| Formula | Symmetry | Theory | Permittivity at 633 nm (ε1) | Permittivity at 633 nm (ε2) |
|---|---|---|---|---|
| TaVB3 | Cmcm, orthorhombic | r²SCAN | -3.2 | 22 |
| LaMnPdSi2 | I-4m2, tetragonal | r²SCAN | 7.7 | 18 |
| CaNiRhGe2 | I-4m2, tetragonal | r²SCAN | -2.1 | 11 |
| Mg3Cu8In | R3m, rhombohedral | r²SCAN | -12 | 15 |
| Cu2AuAsS4 | I-42m, tetragonal | r²SCAN | 8.3 | 4.6 |
| TaMo3 | Imma, orthorhombic | r²SCAN | -2.1 | 28 |
| Ti2VPt | P42/mmc, tetragonal | r²SCAN | -12 | 28 |
| SrPdPt2Ge2 | P-3m1, trigonal | r²SCAN | -2.6 | 8.3 |
| Sc2Ir5ZnB2 | P4/mbm, tetragonal | r²SCAN | 12 | 22 |
| Mg4Zn3In | P4/mmm, tetragonal | r²SCAN | -19 | 9.2 |
| Na2HfSnSe4 | P2/m, monoclinic | r2SCAN+rVV10 | 12 | 12 |
| Sc4SbPSe2 | P2/m, monoclinic | r²SCAN | 5.3 | 8.2 |
| CaRhIn2 | Cmcm, orthorhombic | r²SCAN | -4.1 | 11 |
| Ti3Fe5 | P4/mmm, tetragonal | r²SCAN | 3.4 | 19 |
| Mg3Rh2Ga9 | Immm, orthorhombic | r²SCAN | -1.6 | 31 |
| VNiZn2 | P4/mmm, tetragonal | r²SCAN | 4.5 | 23 |
| Sc2Pt9Bi | P4/mmm, tetragonal | r²SCAN | 15 | 32 |
| Ba2In5Ge3 | P-4m2, tetragonal | r²SCAN | -2.2 | 23 |
| YNi2Tl | Pmma, orthorhombic | r²SCAN | -5.0 | 18 |
| Fe3Ni | Pm-3n, cubic | r²SCAN | -7.3 | 25 |
| Pd3Au | Imm2, orthorhombic | r²SCAN | -9.2 | 19 |
| Sr2Ni2AsP | P-6m2, hexagonal | r²SCAN | 0.54 | 6.2 |
| Mg3Pd3Ga | R-3m, rhombohedral | r²SCAN | -14 | 7.5 |
| CaPdAlGe2 | I-4m2, tetragonal | r²SCAN | 1.8 | 18 |
| Th2RhB10 | Pbam, orthorhombic | r²SCAN | 0.73 | 12 |
| SrRh6Ge3Si | P-6m2, hexagonal | r²SCAN | 1.6 | 23 |
| NbSnSb | Fddd, orthorhombic | r²SCAN | 15 | 24 |
| AgSbTe | C2/m, monoclinic | r2SCAN+rVV10 | 15 | 21 |
| BaCu7Zn5 | Imm2, orthorhombic | r²SCAN | -17 | 13 |
| Ca3Au3Si | C2/m, monoclinic | r²SCAN | -4.1 | 12 |
| La2BiSe | R-3m, rhombohedral | r2SCAN+rVV10 | 7.3 | 5.7 |
| BaIrGa3 | Imma, orthorhombic | r²SCAN | 8.4 | 21 |